First-principles data

Cl-Si(100) (2×1, singly terminated dimer atoms) relative to a-HfO2 at a surface OH coverage of 6.7 nm⁻², initial uptake of MoO2Cl2 after the inhibitor butanethiol (100 Pa; a full layer wherever it stays), precursor supplied at 10 Pa
functional: transition-state theory on HSE06-D3(BJ)//r2SCAN+rVV10 (no better than guessing on published processes)
remark: r2SCAN+rVV10 missed its lab check on sticking probabilities; first steps on ideal surfaces, not a film's selectivity; one patch of a glass that a learned potential made; the limits are for a further step that takes 1 s or no time; this approach missed its lab check on selectivity
lower limit of log₁₀[r_uptake(Cl-terminated Si)/r_uptake(HfO2)] at 250 °C: -13.7
lower limit of log₁₀[r_uptake(Cl-terminated Si)/r_uptake(HfO2)] at 400 °C: -14.6
upper limit at 250 °C of log10(uptake rate on Cl-terminated Si / uptake rate on HfO2): -4.7
upper limit at 400 °C of log10(uptake rate on Cl-terminated Si / uptake rate on HfO2): -3.8